DFT results

Zn2SnGeN4 (I-42m) | r2SCAN | energy of formation: -0.19 eV per atom
TlSbO3 (R-3) | HSE06 | calculated band gap: 3.20 eV
Rb2SnTeO6 (P-31c) | r²SCAN+rVV10 | volume: 16.4 Å³ per atom
TaIr3B (tantalum iridium boride) (Pm-3m) | r2SCAN | energy of formation: -0.12 eV per atom